Computed values

According to LDA + Landauer transport, manganese at a Σ5 coincidence-site-lattice symmetric tilt boundary in fcc Rh, (310) plane and [001] tilt axis (Rh-site substitution, solute areal density 1.09 nm⁻²) (remark: the same calculation in r2SCAN missed its lab check on pure metals' clean boundaries; what a magnetic solute adds depends strongly on the functional; may not be converged) has a specific resistance for spin-up electrons of 1.07 fΩ m² and a specific resistance of the spin-down channel of 1.04 fΩ m².